Formula	Space group	Functional	net spin moment [Bohr magnetons per atom]
MnFe3Co	Cmmm	PBEsol	1.90
Sr₂Co₃O₅	Immm	PBEsol	0.70